Computed values

trigonal CdHgZn2Te4 (P3m1, #156) by DSH => computed energy gap 1.39 eV
orthorhombic Sc2Se3 (Pnma, #62), +4.5% (001) biaxial strain by HSE06 => computed energy gap 1.00 eV [measured: unstrained Sc2Se3 (Fddd): band gap = 2.13 eV]
tetragonal BaLaCoO4 (I4mm, #107) by mBEEF => computed energy gap 0.00 eV
rhombohedral Na7TaO6 (R3, #146) by evGW0@r2SCAN => computed energy gap 5.09 eV
monoclinic SnGe (C2/m, #12) by r²SCAN => computed energy gap 0.00 eV
monoclinic Ga3In2P4Sb (Cm, #8), constrained to the Ga3In2As4Sb lattice by HSE03 => computed energy gap 0.56 eV
monoclinic V2Al3 (C2/m, #12), uniaxial [001] strain of -2% by PBEsol+DMFT => computed energy gap 0.00 eV
tetragonal Be2Mg2SeTe3 (P-4m2, #115), constrained to the Be2Mg2STe3 lattice by HSE06 => computed energy gap 2.71 eV